Simulation summary

tetragonal NbP (I41md), (001) plane strained biaxially by +1.5% by PET-OMat-S (machine-learned potential) -> V/N 16.4 Å³ per atom
rhombohedral ordered Sn0.5Ge0.5Se (R-3m), (0001) plane strained biaxially by -0.5% by DFT-PBEsol -> strain perpendicular to the (0001) plane 0.501 %
tetragonal ordered ZnS0.6Te0.4 (I4/mmm), at the lattice parameters of Sn5S3Te2 by RPBE -> calculated band gap E_g 0.00 eV
rhombohedral ordered Mg0.5Zn0.5O (R-3m), -1.5% [11-20] uniaxial strain by DFT-r2SCAN (remark: without LO-TO splitting) -> maximum zone-center phonon frequency (no LO-TO splitting) 641 cm⁻¹
trigonal Al2NP (P3m1), (10-10) plane strained biaxially by -1.5% by DFT-r2SCAN -> calculated band gap E_g 0.00 eV
AuAgZn2 (Fm-3m), +2.4% biaxial strain in the (001) plane, other dimensions held by DFT-PBE -> lowest zone-center optical phonon frequency (negative if imaginary) 86.55 cm⁻¹
orthorhombic NiCu7 (Cmmm) by TPSS -> calculated band gap E_g 0.00 eV
trigonal HgZnSTe (P3m1), pressurized to 4.5 GPa by DFT-PBEsol -> a 4.032 Å, cell parameter along the c axis 6.965 Å, ρ_calc 7.208 g cm⁻³, ⟨d_NN⟩ 2.451 Å, d_min(Te–first shell) 2.574 Å, maximum distance from Te to its first-shell neighbors 2.715 Å
Zr6TiGeO16 (C2), -2.4% biaxial strain in the (001) plane by DFT-r2SCAN -> maximum distance from O to its first-shell neighbors 2.232 Å, strain perpendicular to the (001) plane 3.494 %
rhombohedral ScBi2FeO6 (R3), (0001) plane strained biaxially by +1% by PET-OMat-S (machine-learned potential) (remark: not the ground state) -> ΔE vs. the undeformed cell 2.342 meV atom⁻¹, average in-plane normal stress (+ tensile, − compressive) 2.694 GPa
chalcopyrite CuAlTe2 by DFT-PBE -> V/N 28.0 Å³ per atom
monoclinic TiFe5Co6 (P2/m), under +2.25% shear between [001] and [010] by DFT (LDA) -> ⟨d_NN⟩ 2.372 Å, d_min(Fe–first shell) 2.357 Å, maximum distance from Fe to its first-shell neighbors 2.848 Å